Ca5Ni14B10 in Fmmm was studied in DFT-PBE, where its volume equals 11.2 Å³/atom.